HSE06 hybrid DFT run on zinc-blende GaP [F-43m], N on P's site next to interstitial H, charge 0, spin 1/2, about C3v symmetry, nucleus: P with 4 Ga at 2.36 Å, 9.97 Å from the atom with the most spin, mean of 3 alike (remark: the isotropic part lacks core polarization) finished: principal ³¹P hyperfine value (smallest in size) = 4.78 MHz, principal ³¹P hyperfine value (middle in size) = 5.02 MHz, principal ³¹P hyperfine value (largest in size) = 5.32 MHz
HSE06 hybrid DFT run on InP, Cd_In–C_P center, charge -1, spin 1/2, about C3v symmetry, nucleus: P with 3 In at 2.53 to 2.55 Å and 1 Cd at 2.56 Å, 4.3 Å from the atom with the most spin, mean of 3 alike (remark: the isotropic part lacks core polarization) finished: principal ³¹P hyperfine value (smallest in size) = 1.18 MHz, principal ³¹P hyperfine value (middle in size) = 2.33 MHz, principal ³¹P hyperfine value (largest in size) = 28.2 MHz